Calculated properties

With Boltzmann equation in the hybrid HSE06, with K's mass set to 107.9, we obtain for KAgV2Te2O12 (Cc) (temperature: 300, mass of: K, mass: 107.9) a coherence fraction κC/κL at 300 K (HSE06 phonon BTE, one element's mass changed) of 55.69 %, a 4ph share of the total scattering rate of heat-carrying phonons at 300 K (HSE06 phonon BTE, mass substitution on one element) of 12.3 %, a κL-weighted median phonon MFP at 300 K (HSE06 BTE, one element's atomic mass modified) of 1.4 nm, a κL along a at 300 K (HSE06 BTE, one element's mass changed) of 1.08 W m-1 K-1, a κph,b (300 K, HSE06 BTE, modified mass for one atomic species) of 1.33 W m-1 K-1 and a HSE06 phonon thermal conductivity in the c direction at 300 K from the Boltzmann transport equation with the mass of one atomic species changed of 1.26 W m-1 K-1.

With the Bethe-Salpeter equation (on r²SCAN's bands), we obtain for LiSbO2 (C2/c) a S1 exciton binding energy (BSE) of 0.536 eV, an exciton singlet–triplet splitting of 382.3 meV, an oscillator strength f of the lowest-energy bright exciton, maximized over light polarization of 6.8 per nm³, a total oscillator strength density of the lowest-lying bright exciton of 2.27 per nm³, an energy of the first non-dark singlet exciton relative to the lowest singlet of 0.000 meV and a splitting between the lowest singlet and the lowest bright exciton of 0.000 meV.

Calculations on Ca4ZnSi7 (Fmm2) with r2SCAN meta-GGA yield a G of 36 GPa and a Young's modulus of 91 GPa.

Calculations on BaMgSn2Te2O12 (P312) with HSE06 hybrid DFT yield a calculated energy band gap of 4.29 eV.

Calculations on Mg2FeGaAl2O8 (Imm2) with r²SCAN+U yield a Debye average elastic wave velocity (vm) of 5.44 km s⁻¹, a highest acoustic velocity v_max over all propagation directions of 9.39 km s⁻¹, a minimum acoustic velocity v_min over all propagation directions of 4.03 km s⁻¹, a polycrystalline acoustic impedance of 38.3 MRayl and a Cahill minimum thermal conductivity κ_min at 300 K of 1.58 W m-1 K-1.

Calculations on CoTi4I3 (Amm2) with r2SCAN meta-GGA yield an enthalpy of formation of -0.48 eV atom⁻¹.

Calculations on CsAu2 (Pmma) with r²SCAN+rVV10 yield an enthalpy of formation of -0.23 eV atom⁻¹.

Calculations on CuIn2S4 (Fd-3m) with r2SCAN meta-GGA yield a ρ(300 K) of 42.9 μΩ cm.

With r²SCANh, we obtain for Cd2Sn2GeTe3SeS (P3m1) a volume of 29.7 Å3/atom.

With r2SCAN meta-GGA, we obtain for ErCoSb (F-43m) (remark: 4f moments left out) a net magnetization of 0.00 μ_B/atom.

With Boltzmann equation in PET-MAD, on a structure that the potential relaxed and DFT didn't, we obtain for Ag2Pb2Hg2O5 (Pnna) (temperature: 300) an average phonon thermal conductivity at 300 K from Boltzmann transport with an ML potential of 0.90 W m-1 K-1, a κL along the highest-κL direction (BTE, MLIP, 300 K) of 1.08 W m-1 K-1, a lowest principal lattice thermal conductivity (LTC) at 300 K from a phonon BTE calculation with a machine learning potential (MLP) of 0.55 W m-1 K-1, an anisotropy factor κ_lat(max)/κ_lat(min) at T = 300 K from the BTE with MLIP force constants of 1.97, a mean phonon thermal conductivity κph at 300 K for isotopically pure material (Boltzmann transport, machine-learned force field) of 0.90 W m-1 K-1 and a mean relative phonon linewidth at 300 K (BTE, machine-learning potential) of 3.84 %.

With r²SCAN with the gap of HSE06, with independent particles, we obtain for Tl2AgBrCl2 (Pnma) a k_film(193 nm) of 1.39 and an index of refraction of the film at 193 nm of 2.45.

With r2SCAN meta-GGA, we obtain for Li3In2AlTe6 (I-42d) an enthalpy of formation of -0.81 eV atom⁻¹.

With r²SCAN+U, we obtain for FeMoO3 (P-1) an enthalpy of formation of -1.75 eV atom⁻¹.

With r2SCAN meta-GGA, we obtain for Cs2LuGaO4 (Cc) a bulk modulus B of 30 GPa.

With r2SCAN meta-GGA, we obtain for KSc4B4O2N (P-3m1) a volume of 11.4 Å3/atom.